First-principles data

1. Ga3YTe6(30-31) surface (P-31c): r2SCAN+rVV10 surface energy 0.34 J m⁻²
2. AlGaIn2Te4 (I-42m): r2SCAN+rVV10 magnetization M 0.00 μB per atom
3. CoYGe (P4/nmm): DFT (r2SCAN) average volume per atom 18.6 Å³ per atom
4. Al3NiTa2 (P63/mmc): r2SCAN, from the Fermi surface average plasma frequency 3.04 eV
5. GaScCaO4 (Pnma): hybrid DFT (HSE06) theoretical band-gap energy 5.46 eV
6. Ga6Rh6Sr5 (Im-3m): DFT (r2SCAN) shear elastic modulus 31 GPa, Young modulus 82 GPa
7. Ac3AlTe6 (Cmc21), Sb on Te's site: r2SCAN, against HSE06's band edges dopant acceptor ionization energy E_A − E_V 0.61 eV, depth of the deepest CTL from the closest band edge 0.61 eV
8. Zn3La4O9 (Cc): r2SCAN+U theoretical density 6.69 g/cm^3
9. Hg10Zn6BeTcO18 (P1): HSEsol average volume per atom 15.6 Å³ per atom
10. VAl38N39 (P31m): DFT (r2SCAN) shear elastic modulus 129 GPa
11. Al2Te2S (P-3m1): r2SCAN+rVV10 theoretical band-gap energy 2.26 eV
12. MgZr2N (R-3m), (10-14) surface: DFT (r2SCAN) surface energy 1.41 J m⁻²